Calculated properties

Task: estimate the PBE result for the Nb2WMo2(010) surface [Fmm2] (6.8 Å thick layer).
Answer: mean distance to the closest neighbouring atom 2.730 angstrom, z_max − z_min of the slab's atomic positions 4.632 angstrom and shortest interatomic distance 2.683 angstrom

Task: estimate the r2SCAN+D3(BJ) result for a 2D sheet of HfSn3S8 [C2/m] (number of layers: 2).
Answer: mean distance to the closest neighbouring atom 2.555 angstrom, thickness t measured between outermost atomic centres 8.921 angstrom and average layer spacing d_avg 5.975 angstrom

Task: estimate the PBE result for the L10 CoPt(101) surface [P4/mmm] (13.1 Å thick layer).
Answer: mean distance to the closest neighbouring atom 2.585 angstrom, z_max − z_min of the slab's atomic positions 10.93 angstrom and shortest interatomic distance 2.523 angstrom

Q: What does PBE give for the η2-AlCu(100) surface [C2/m] (11.0 Å thick layer)?
A: The mean distance to the closest neighbouring atom is 2.473 angstrom, the z_max − z_min of the slab's atomic positions is 9.713 angstrom and the shortest interatomic distance is 2.353 angstrom.

Task: estimate the PBEsol result for the TaNbC2(11-20) surface [P-6m2] (4.5 Å thick layer).
Answer: mean distance to the closest neighbouring atom 2.096 angstrom, z_max − z_min of the slab's atomic positions 2.804 angstrom and shortest interatomic distance 2.044 angstrom

Task: estimate the PBE+D3(BJ) result for a 2D sheet of WSeTe [P63mc] (number of layers: 4).
Answer: mean distance to the closest neighbouring atom 2.604 angstrom, thickness t measured between outermost atomic centres 23.44 angstrom and average layer spacing d_avg 6.641 angstrom

Q: What does PBEsol give for the zinc-blende CdTe(110) surface [F-43m] (13.8 Å thick layer)?
A: The mean distance to the closest neighbouring atom is 2.768 angstrom, the z_max − z_min of the slab's atomic positions is 11.91 angstrom and the shortest interatomic distance is 2.751 angstrom.

Task: estimate the PBEsol result for a (001) film of HfZrO4 (about 7 Å thick ({100} on the underlying tetragonal axes), with Se for the outermost O).
Answer: mean distance to the closest neighbouring atom 2.176 angstrom, thickness t measured between outermost atomic centres 7.790 angstrom and nearest-neighbor distance between a substituted site and the rest of the film 2.658 angstrom

Q: What does PBEsol give for the Al2Cu(10-10) surface [P-3m1] (7.4 Å thick layer)?
A: The mean distance to the closest neighbouring atom is 2.463 angstrom, the z_max − z_min of the slab's atomic positions is 6.121 angstrom and the shortest interatomic distance is 2.449 angstrom.

Q: What does PBEsol give for the (110) surface of VFe2Al [Fm-3m] (6.0 Å film) (remark: doubtful)?
A: The mean distance to the closest neighbouring atom is 2.376 angstrom, the z_max − z_min of the slab's atomic positions is 4.408 angstrom and the shortest interatomic distance is 2.350 angstrom.

Q: What does PBE give for the InAlN2(10-10) surface [R-3m] (4.5 Å thick layer)?
A: The mean distance to the closest neighbouring atom is 1.971 angstrom, the z_max − z_min of the slab's atomic positions is 7.479 angstrom and the shortest interatomic distance is 1.764 angstrom.

Task: estimate the PBE+D3(BJ) result for a sheet of CuSnO2 [P4mm] (4 layers).
Answer: mean distance to the closest neighbouring atom 2.027 angstrom, thickness t measured between outermost atomic centres 14.45 angstrom and average layer spacing d_avg 4.303 angstrom

Task: estimate the PBE result for the WMo(100) surface [Cmmm] (7.9 Å thick layer).
Answer: mean distance to the closest neighbouring atom 2.666 angstrom, z_max − z_min of the slab's atomic positions 6.070 angstrom and shortest interatomic distance 2.636 angstrom

Q: What does LDA give for the SnS2(110) surface [I-42d] (5.7 Å thick layer)?
A: The mean distance to the closest neighbouring atom is 2.367 angstrom, the z_max − z_min of the slab's atomic positions is 3.930 angstrom and the shortest interatomic distance is 2.346 angstrom.

Q: What does PBE give for the Nb2CN(100) surface [Imm2] (6.0 Å thick layer)?
A: The mean distance to the closest neighbouring atom is 2.114 angstrom, the z_max − z_min of the slab's atomic positions is 4.272 angstrom and the shortest interatomic distance is 2.025 angstrom.

Task: estimate the PBE result for the SnGeO4(010) surface [Cmmm] (6.6 Å thick layer).
Answer: mean distance to the closest neighbouring atom 1.944 angstrom, z_max − z_min of the slab's atomic positions 6.088 angstrom and shortest interatomic distance 1.853 angstrom